When the reaction OH* + EtSH → SEt* + H2O (EtSH = ethanethiol) on methylated amorphous SiO2 as a model for SiOCH, with 2.8 Si–CH3 nm⁻² and 1.4 OH nm⁻² (1.45 nm² cell, gas at 10 Pa) is calculated with transition-state theory on rev-vdW-DF2//r2SCAN+rVV10 (remark: this method missed its lab check on sticking probabilities; one patch of a glass that a learned potential made; the slab may have a lower form; with estimated vibrations), the Arrhenius activation energy of the reaction from the adsorbed state at 250 °C is 1.55 eV, the lg(k/s⁻¹) for the reaction starting from the adsorbed state, 250 °C is -3.5, the log10 of the reverse rate constant in s⁻¹ at 250 °C is 4.2 and the decadic logarithm of the reaction probability per incident molecule at 250 °C is -14.8.

When interstitial C next to interstitial O in 4H-SiC (space group P63mc) (4H polytype, charge -1, spin 1/2, about Cs symmetry, nucleus: Si with 4 C at 1.76 to 1.89 Å, 1.76 Å from the atom with the most spin) is calculated with DD-PBE0 on HSE06 geometries (remark: the isotropic part lacks core polarization), the isotropic part of the ²⁹Si hyperfine tensor is 27.4 MHz and the anisotropic ²⁹Si hyperfine constant b (A∥ = a + 2b) is 0.63 MHz.

When an In atom (with a share of the trapped electrons; neighbours O at 2.11, 2.27, 2.32, 2.40 and 2.44 Å; nearest metal Ga at 2.65 Å; 2.29 Å from the defect) at an O vacancy holding one H (charge -1; as H on metal; the missing O was bonded to 3 In and 1 Ga; nearest metals Ga at 2.0 Å, Ga at 2.2 Å, In at 2.3 Å, In at 2.3 Å and In at 2.9 Å) in amorphous InGaZnO4 is calculated with LAK on r2SCAN geometries (remark: such values missed their lab check, which had only other elements; a learned potential made the glass; metals trap two of the electrons, and in HSE06 such forms are almost never as stable as charge +1; includes a lasting rearrangement of the glass), the indium-115 quadrupolar coupling C_Q is -371 MHz and the η (EFG) is 0.13.

We ran ωB97M-V//ωB97X-D3(BJ) on the gas-phase dissociation CF3CH=CF2⁺ → CF2=CH⁺ + CF3 (parent molecule: 1,1,3,3,3-pentafluoropropene) (remark: not checked against measurements; a ground state's spin is unsure) and found that its E_diss at 0 K is 4.37 eV.

When the surface reaction Ru(CH3C(CH)C(CH2)CH3)_ads → Ru_ads + CH3C(CH)C(CH2)CH3_ads on Ru(0001) is calculated with r2SCAN+rVV10//rev-vdW-DF2 (remark: this method puts whole depositions too far uphill), the reaction energy relative to isolated adsorbed species, without coadsorbate interactions is -0.39 eV.

We ran LAK + Landauer transport on B at the coherent twin boundary of a Σ3 (111)[1-10] symmetric tilt bicrystal of fcc Cu (interstitial, 3.01 solute atoms per nm²) (remark: the same calculation in r2SCAN missed its lab check on pure metals' clean boundaries; the solute hardly binds there; the solute's site lies off the boundary plane; may not be converged) and found that its segregation-induced change in GB specific resistance is 0.207 fΩ m², its resistance-area product is 0.233 fΩ m², its mean reflection coefficient for electrons is 20.6 % and its area-normalised Landauer conductance, G/A is 0.8848 ×10¹⁵ S/m².

We ran scalar-relativistic r2SCAN on an isolated system of one neutral bromine atom and one neutral barium atom (lowest electronic state found, positive if the Ba end is positive) and found that its electric dipole moment μ(r = 0.3 Å) is -3.26 D, its electric dipole moment μ(r = 0.35 Å) is -3.27 D, its electric dipole moment μ(r = 0.4 Å) is -2.09 D, its electric dipole moment μ(r = 0.45 Å) is 0.97 D, its electric dipole moment μ(r = 0.5 Å) is 0.10 D and its electric dipole moment μ(r = 0.6 Å) is -0.16 D.

When the gas-phase dissociative electron attachment e⁻ + Cu(acac)2 → Cu(acac)⁻ + acac (acac: acetylacetonato) is calculated with B2GP-PLYP-D3(BJ)//ωB97X-D3(BJ) (remark: not checked against measurements), the 0 K thermochemical limit for the reaction is 2.36 eV.

When the reaction Ta(NtBu)(NMe2)3 → Ta(NtBu)(NMe2)2* + NMe2* (Ta(NtBu)(NMe2)3 = (tert-butylimido)tris(dimethylamido)tantalum) at a full inhibitor layer of aniline (bound by aniline → C6H6N* + ½ H2; 2.0 per nm²), less one molecule per cell, on bare W(110) (1.48 nm² cell) is calculated with r2SCAN+rVV10 (remark: an unconfirmed saddle), the atoms-in-molecules (AIM) charge of the reacting W atom at the transition state is -0.10 e, the atoms-in-molecules (AIM) charge of the reacting Ta atom at the transition state is 2.21 e and the atoms-in-molecules (AIM) charge of the reacting N atom at the transition state is -1.21 e.

We ran DD-r2SCAN on a pair made of a N atom occupying an O lattice site and a C atom occupying an O lattice site in monoclinic zirconium oxide (in its lowest form at each charge) (remark: the supercell may bias an open shell's anisotropy; not checked against measurements) and found that its formation energy shift per percent of tensile biaxial (001) strain, q = +2, at EF = EV is -40 meV/% and its rate of change of formation energy with axial tensile strain, stress applied along [100] only, charge +2, electron chemical potential at the valence band maximum is 15 meV/%.

When O2 adsorbed on fluorinated anatase TiO2(101), with 5.2 terminal F and 5.2 bridging F per nm² (coverage 0.86 per nm², intact) is calculated with r2SCAN+rVV10, the closest nonbonded contact between adsorbate O and surface Ti is 3.79 Å and the largest change in O-O bond length on adsorption is 0.000 Å.

We ran HSE06 + transition-state theory with r2SCAN prefactors on hydrogen interstitial (H_i) in amorphous In-Zn oxide with In:Zn = 1:3 (153-atom sample no. 5) (remark: a learned potential made the glass; the activation energy is too high, to judge by measurements; the highest saddle's energy is only estimated) and found that its Ea(D) of the defect (q = +1, 100–400 °C) is 1.33 eV and its common logarithm of the pre-exponential diffusion constant D₀ in cm² s⁻¹, charge state +1, 100 to 400 °C is -1.6.